Simulation summary

optB88-vdW//rev-vdW-DF2 run on cyclo[CH(O)CHCHCHCHCH] adsorbed on Ru(10-15) (remark: the same calculation in rev-vdW-DF2 missed its lab check) finished: formation energy referenced to gas-phase H2O, CH4 and H2 = 4.47 eV
HSE06 (relaxed in HSE06) run on Cl interstitial in 4:1:1 (In:Ga:Zn) amorphous In-Ga-Zn oxide, mean over sites, Fermi level at the conduction band minimum, against ½Cl2 (remark: a learned potential made the glass; not checked against measurements) finished: defect formation energy E^f[X^q] for q = -1 = -0.43 eV